Calculated properties

formula  symmetry  case  method  remark  result
anatase (titanium(IV) oxide)  -  bismuth substitutional on titanium, charge 0, spin 1/2, about D2d symmetry, nucleus: O with 3 Ti at 1.88 to 2.04 Å, 4.35 Å from the atom with the most spin, mean of 4 alike  r²SCAN on HSE06 geometries  this charge is never the stable one  nuclear quadrupole coupling constant of ¹⁷O -1.08 MHz; site spin magnetisation (Voronoi-cell integration) 0.015 electrons
θ-Al2O3  C2/m  Hf on Al's site next to Mg on Al's site, charge -1, spin 1/2, on the Al site with 6 O at a mean 1.93 Å and the Al site with 6 O at a mean 1.93 Å, about C1 symmetry, nucleus: O with 3 Al at 1.78 to 1.83 Å, 3.18 Å from the atom with the most spin  r²SCAN on HSE06 geometries  -  nuclear quadrupole coupling constant of ¹⁷O 3.36 MHz; site spin magnetisation (Voronoi-cell integration) 0.083 electrons
HfZrO4  Pc  Co on Hf's site, polar orthorhombic phase, Hf and Zr in alternate (001) planes, charge -1, spin 2, about C1 symmetry, nucleus: O with 2 Zr at 2.00 to 2.13 Å and 1 Co at 2.01 Å, 2.01 Å from the atom with the most spin  r²SCAN on HSE06 geometries  -  nuclear quadrupole coupling constant of ¹⁷O -2.73 MHz; site spin magnetisation (Voronoi-cell integration) 0.124 electrons
alpha-quartz silicon(IV) oxide  P3$_2$21  germanium-lithium pair (Ge$_\text{Si}$–Li$_\text{i}$), charge 0, spin 1/2, about C1 symmetry, nucleus: O with 2 Si at 1.61 Å, 3.35 Å from the atom with the most spin  r²SCAN on HSE06 geometries  this charge is never the stable one  nuclear quadrupole coupling constant of ¹⁷O -5.24 MHz; site spin magnetisation (Voronoi-cell integration) 0.031 electrons
rutile tin(IV) oxide  P4$_2$/mnm  rhodium substitutional on tin, charge +1, spin 1, about D2h symmetry, nucleus: O with 1 Rh at 1.96 Å and 2 Sn at 2.10 to 2.13 Å, 1.96 Å from the atom with the most spin, mean of 4 alike  PBEsol on HSE06 geometries  the sign means little, as η is near 1  nuclear quadrupole coupling constant of ¹⁷O 5.12 MHz
bixbyite In2O3  Ia-3  Ga on In's site next to Zn on In's site, charge 0, spin 1/2, on the In site with 6 O at a mean 2.18 Å and the In site with 6 O at a mean 2.19 Å, about C1 symmetry, nucleus: O with 4 In at 2.13 to 2.27 Å, 2.71 Å from the atom with the most spin  r²SCAN on HSE06 geometries  a lower, rearranged state exists  nuclear quadrupole coupling constant of ¹⁷O -1.16 MHz; site spin magnetisation (Voronoi-cell integration) 0.080 electrons
tetragonal strontium titanium trioxide  -  chromium substitutional on titanium, charge +1, spin 1/2, about C1 symmetry, nucleus: O with 1 Cr at 1.78 Å, 1 Ti at 2.13 Å and 3 Sr at 2.70 to 2.80 Å, 1.78 Å from the atom with the most spin, mean of 2 alike  r²SCAN on HSE06 geometries  some of the distortion may be the host's own  nuclear quadrupole coupling constant of ¹⁷O -3.62 MHz; site spin magnetisation (Voronoi-cell integration) 0.056 electrons
monoclinic hafnium(IV) oxide  P2$_1$/c  silicon-silicon pair (Si$_\text{Hf}$–Si$_\text{Hf}$), charge -1, spin 1/2, about C1 symmetry, nucleus: O with 1 Si at 1.70 Å and 2 Hf at 2.11 to 2.15 Å, 1.7 Å from the atom with the most spin  r²SCAN on HSE06 geometries  this charge is never the stable one  nuclear quadrupole coupling constant of ¹⁷O 2.20 MHz; site spin magnetisation (Voronoi-cell integration) 0.046 electrons
B4 zinc monoxide  -  copper-indium pair (Cu$_\text{Zn}$–In$_\text{Zn}$), charge +1, spin 1/2, about C1 symmetry, nucleus: O with 2 Zn at 1.99 Å, 1 In at 2.03 Å and 1 Cu at 2.14 Å, 2.14 Å from the atom with the most spin  HSE06 hybrid DFT  -  nuclear quadrupole coupling constant of ¹⁷O -2.19 MHz; EFG asymmetry parameter η 0.63; site spin magnetisation (Voronoi-cell integration) 0.003 electrons; atomic p spin population ρ$_p$ (PAW sphere) 0.003 electrons
hafnon (hafnium(IV) silicate)  -  lanthanum-hydrogen pair (La$_\text{Hf}$–H$_\text{i}$), charge +2, spin 1, about C1 symmetry, nucleus: O with 1 Si at 1.66 Å and 2 Hf at 2.20 to 2.31 Å, 7.76 Å from the atom with the most spin  HSE06 hybrid DFT  the defect's images may have set the spin's place; the sign means little, as η is near 1  nuclear quadrupole coupling constant of ¹⁷O -4.73 MHz; EFG asymmetry parameter η 0.96
monoclinic indium gallium zinc oxide  P2/m  gold substitutional on gallium, Ga and Zn ordered in rows, charge -1, spin 1/2, about Cs symmetry, nucleus: O with 1 Ga at 1.91 Å, 2 Zn at 2.03 Å and 1 Au at 2.14 Å, 2.14 Å from the atom with the most spin  r²SCAN on HSE06 geometries  -  nuclear quadrupole coupling constant of ¹⁷O -1.98 MHz; site spin magnetisation (Voronoi-cell integration) 0.111 electrons
periclase (magnesium monoxide)  -  rhenium substitutional on magnesium, charge +3, spin 1, about D4h symmetry, nucleus: O with 6 Mg at 2.04 to 2.14 Å, 4.68 Å from the atom with the most spin, mean of 8 alike  r²SCAN on HSE06 geometries  -  nuclear quadrupole coupling constant of ¹⁷O -0.27 MHz; site spin magnetisation (Voronoi-cell integration) 0.001 electrons
β-gallium sesquioxide  C2/m  nitrogen-zinc pair (N$_\text{O}$–Zn$_\text{Ga}$), charge +2, spin 1, on the Ga site with 4 O at a mean 1.84 Å and the O site with 3 Ga at a mean 1.91 Å, about C1 symmetry, nucleus: O with 3 Ga at 1.85 to 1.94 Å, 2.68 Å from the atom with the most spin  r²SCAN on HSE06 geometries  the ground state is unsure  nuclear quadrupole coupling constant of ¹⁷O 5.40 MHz; site spin magnetisation (Voronoi-cell integration) 0.032 electrons
zircon (ZrSiO$_4$)  -  fluorine-vacancy pair (F$_\text{O}$–V$_\text{O}$), charge 0, spin 1/2, about Cs symmetry, nucleus: O with 1 Si at 1.63 Å and 2 Zr at 2.14 to 2.26 Å, 3.05 Å from the atom with the most spin, mean of 2 alike  HSE06 hybrid DFT  this charge is never the stable one; the sign means little, as η is near 1  nuclear quadrupole coupling constant of ¹⁷O -2.81 MHz; EFG asymmetry parameter η 0.93
monoclinic zirconium(IV) oxide  P2$_1$/c  aluminum-nitrogen pair (Al$_\text{Zr}$–N$_\text{O}$), charge -1, spin 1/2, on the O site with 3 Zr at a mean 2.09 Å, about C1 symmetry, nucleus: O with 3 Zr at 2.05 to 2.16 Å, 2.82 Å from the atom with the most spin  r²SCAN on HSE06 geometries  this charge is never the stable one  nuclear quadrupole coupling constant of ¹⁷O 0.60 MHz; site spin magnetisation (Voronoi-cell integration) 0.034 electrons
ZB gallium monoarsenide  -  oxygen-tellurium pair (O$_\text{As}$–Te$_\text{As}$), charge +1, spin 1/2, about C1 symmetry, nucleus: O with 3 Ga at 1.97 to 2.02 Å, part of the defect, 3.04 Å from the atom with the most spin  r²SCAN on HSE06 geometries  this charge is never the stable one  nuclear quadrupole coupling constant of ¹⁷O 6.82 MHz; site spin magnetisation (Voronoi-cell integration) 0.085 electrons
cubic yttrium sesquioxide  -  germanium-vacancy pair (Ge$_\text{Y}$–V$_\text{O}$), charge 0, spin 1/2, on the Y site with 6 O at a mean 2.28 Å, about C1 symmetry, nucleus: O with 4 Y at 2.21 to 2.35 Å, 3.86 Å from the atom with the most spin  r²SCAN on HSE06 geometries  this charge is never the stable one; the sign means little, as η is near 1  nuclear quadrupole coupling constant of ¹⁷O 0.87 MHz